Calculations on Fe5Pt2 in C2/m with MACE-MPA-0 (machine-learned potential) yield a formation enthalpy of -0.07 eV atom⁻¹.
With PBEsol, we obtain for Sn2CdZnSe4 in I-42m a formation enthalpy of -0.30 eV atom⁻¹.
With LDA, we obtain for stannite-type ZnCu2GeSe4 (remark: doubtful: it includes the strain energy of another functional's geometry) a formation enthalpy of -0.33 eV atom⁻¹.
Calculations on Ag3Au2Pd4 in C2/m with PET-OMat-S (machine-learned potential) yield a formation enthalpy of -0.09 eV atom⁻¹.
Calculations on InHgPS in R3m with RPA@r²SCAN yield a formation enthalpy of -0.32 eV atom⁻¹.
Calculations on Sc6BC in P2/m with PBEsol yield a formation enthalpy of -0.12 eV atom⁻¹.
Calculations on CuLuBaS2Se in Cmcm with vdW-DF2 (remark: doubtful: it includes the strain energy of another functional's geometry) yield a formation enthalpy of -1.72 eV atom⁻¹.
With vdW-DF2, we obtain for Zn3Ni2Zr in P6/mmm a formation enthalpy of -0.26 eV atom⁻¹.